First-principles data

Formula; Symmetry; System; Functional; Remark; Result
Pd3TeS3Se2; Cm, no. 8; -; MACE-MPA-0 (machine-learned potential); without LO-TO splitting; highest Γ-point phonon frequency 256 cm-1
Ga4Te3Se; Pm, no. 6; +1.5% shear strain between [100] and [010]; r2SCAN+D3(BJ); -; "elastic strain energy 0.649 meV/atom; τ 0.477 GPa"
NaLi3B2F10; C2/m, no. 12; +1% biaxial strain in the (001) plane; HISS; -; volume 11 Å3/atom
Zn2SnSiP4; I-4, no. 82; -; DFT-r2SCAN; -; heat of formation -0.3 eV atom⁻¹
Cd2HgSeTe2; Cm, no. 8; +1.12% shear strain between [001] and [010]; DFT-HSE06; -; calculated band gap Eg 0.8 eV
V6PtZn; Pm-3, no. 200; -; DFT-r2SCAN; doubtful; intrinsic resistivity at 300 K 115 micro-ohm cm
LiInS2; R-3m, no. 166; -; DFT-PBEsol; -; "elastic stiffness constant C33 80.20 GPa; elastic stiffness constant C44 28.65 GPa; Voigt-Reuss-Hill Poisson ratio ν_VRH 0.227; longitudinal acoustic velocity (polycrystalline average) 4.912 km/s; speed of sound (shear waves, polycrystal) 2.920 km/s; θD from the mean sound velocity 365.3 K"
In2Ga2AsP3; Pmm2; -; N12; -; volume 23 Å3/atom
HfSe2Br2; C2/m, no. 12; -; HSE06+D3; -; volume 28 Å3/atom
TiSn2Se6; P-31m, no. 162; -; r2SCAN+D3(BJ); -; "mass per unit volume 5.569 g/cc; average nearest-neighbor distance 2.620 Å; a 6.531 Å; unit-cell parameter c 6.127 Å; mean distance d_avg of the 3 nearest atoms from the Se site 2.666 Å"
Pb2SiGe3; Cm; -; PET-OMat-S (machine-learned potential); -; volume 29 Å3/atom
Ta3NbRu6; Amm2, no. 38; -; PET-OMat-S (machine-learned potential); -; B0 224 GPa